DFT results

[r2SCAN] tetragonal AgAs₄Pd₃Sr₂ (P-4m2): hyperbolic bandwidth = 0.00 eV, mean interband ε″ (800–2500 nm) = 37
[r2SCAN] tetragonal B₂Ru₅TiW₂ (P4/mbm): ΔEf = -0.36 eV/atom
[r2SCAN] Fe3C (P6322): ⟨q_Bader⟩(Fe) = 0.45 e, ⟨q_Bader⟩(C) = -1.36 e
[r2SCAN] rhombohedral As₂Cu₃Fr₃ (R-3m): r²SCAN bandgap excluding SOC = 1.46 eV
[r2SCAN] tetragonal Cd₂InNaO₄ (I-42m): electron density-of-states effective mass = 0.21 m₀, effective density of states in the conduction band at 300 K = 2.4e+18 cm^-3, spacing of the two lowest CBs = 4.73 eV, hole mass = 2.1 m₀, valence-band density-of-states effective mass = 3.6 m₀, hole effective density of states (Nv) at 300 K = 1.7e+20 cm^-3
[r2SCAN] monoclinic CaLa₂Ru (P2₁/m): shortest La–Ru distance = 2.75 Å, nearest-neighbour spacing d(Ca–Ca) = 3.86 Å
[r2SCAN] orthorhombic Nb₂Ni₃Zn (Fmmm): ⟨q_Bader⟩(Nb) = 0.96 e, ⟨q_Bader⟩(Ni) = -0.57 e, ⟨q_Bader⟩(Zn) = -0.22 e
[HSE06] monoclinic F₄SnTl₂ (P2₁/m): computed minimum vertical gap between the valence and conduction bands = 3.38 eV, computed band gap with SOC = 3.12 eV, computed direct gap Eg,dir with spin-orbit coupling included = 3.34 eV